At the RPBE level, a (0001)-oriented surface of Ti3Si2N6 (space group R-3m) shows a H2O adsorption energy (RPBE) of -0.07 eV.